Calculated properties

| crystal | symmetry | method | result | experimental value |
|---|---|---|---|---|
| CoSeI | Pmmn | r²SCAN+rVV10 | energy of formation -0.24 eV per atom | - |
| CuPS | Imm2 | r²SCAN | shear modulus 44.7 GPa; Young's modulus 115 GPa | - |
| HgSO₄ | Pmn2₁ | HSE | net moment 0.00 μB per atom | - |
| BiI₃ | R3̄c | GGA-PBE | energy of formation -0.41 eV per atom | BiI3 (trigonal, D0_5 type, R-3): formation enthalpy = -150.6 kJ/mol (298.15 K) |
| CaCu₄MgO₈ | I4̄ | r²SCAN | volume 10.2 Å³ per atom | - |
| MgCuAs | P4/nmm | r²SCAN | density 5.15 g/cm³; cohesive energy 3.14 eV/atom; states at Fermi level 0.464 per eV per atom | - |
| Ba₂Fe₂O₅ | I4̄2m | r²SCAN+rVV10 | energy of formation -2.33 eV per atom | - |
| half-Heusler GdPtBi | - | r²SCAN | energy of formation -1.12 eV per atom | - |
| LaFeIrO₆ | P312 | r²SCAN+U | calculated least direct gap 0.69 eV | - |
| TlAuCl₄ | I4/mcm | r²SCAN+rVV10 | net moment 0.00 μB per atom | - |
| Pb₂ZnWO₆ | R3 | an optimally tuned hybrid (PBE-based) | tuned share of exact exchange at short range 18.9 %; spread of the Wannier function that it's tuned on 1.44 Å² | - |
| HgTlSi₅As₃ | R3m | r²SCAN+rVV10 | energy of formation 0.04 eV per atom | - |
| ScVN2 | P63/mmc | r²SCAN | energy of formation -1.70 eV per atom | - |
| Na₂Ti₂As₂O | I4/mmm | r²SCAN | density 4.06 g/cm³; energy above competing phases -39 meV/atom; cohesive energy 4.31 eV/atom | - |
| AcAgO₂ | R3̄m | r²SCANh | energy of formation -2.33 eV per atom | - |
| AuGa3 | P4/nmm | r²SCAN | volume 19.1 Å³ per atom | - |